Simulation summary

formula & case & method & remark & result \\
\hline
α-cristobalite SiO$_{2}$(101) surface with 4.9 single silanol groups/nm² & reaction O-Zr(NEtMe)3* + NH2 → O-Zr(NEtMe)2(NMeCHMe)* + NH3 (hydrogen abstraction by a radical; following O-H* + Zr(NEtMe)4 → O-Zr(NEtMe)3* + HNEtMe; the grafted Zr is bonded to one O and one OH of the surface), 1.63 nm² supercell & HSE06-D3(BJ)//r2SCAN+rVV10 & not checked against measurements; depends by tenths of an eV on whether the radical is hydrogen-bonded; depends on whether the radical takes a hydrogen bond; the saddle may be that of another motion & activation barrier (from the adsorbed state) 0.01 eV; transition-state energy (relative to the separated reactants) -0.10 eV; reverse barrier (from the adsorbed products) 0.90 eV; overall barrier (largest rise from any state to a later one, desorption included) 0.20 eV \\
otherwise H-saturated Ge(001)(2×1) & reaction GeH3CH3(g) → GeH2CH3* + H* (dissociative adsorption) at the two atoms of one dimer (bare Ge and bare Ge), 2.56 nm² surface cell & RPBE//r2SCAN+rVV10 & r2SCAN+rVV10 missed its lab check on barriers & activation barrier (from the adsorbed state) 0.52 eV; transition-state energy (relative to the separated reactants) 0.68 eV; reverse barrier 1.75 eV; overall barrier (largest rise from any state to a later one) 0.68 eV \\